Formula	Case	Method	C_Q(⁶⁹Ga) [MHz]	Voronoi spin population of the atom [electrons]
wurtzite GaN	Mn on the Ga site, charge 0, spin 2, about C3v symmetry, nucleus: Ga with 4 N at 1.94 to 1.95 Å, 4.5 Å from the atom with the most spin, mean of 3 alike	r2SCAN on HSE06 geometries	1.74	0.000